wurtzite cadmium sulphide, +2% (0001) biaxial strain, out-of-plane dimension fixed | LDA (VWN) | theoretical minimum direct energy gap: 0.861 eV [measured: unstrained CdS (hexagonal, P63mc): band gap = 2.42 eV]